Computed values

hydrogen loss from adsorbed CH₂NH₂ (CH₂NH₂* → CHNH₂* + H*) on the Mo/Si-terminated (110) slab of tetragonal MoSi₂ / rev-vdW-DF2 / length of the breaking C-H bond in the transition state: 1.59 angstrom / imaginary frequency of the transition state (magnitude, rigid slab): 904 cm-1 / net charge on the adsorbate at the saddle point (Bader partitioning): -1.09 e / zero-point energy contribution to the forward activation barrier: -0.15 eV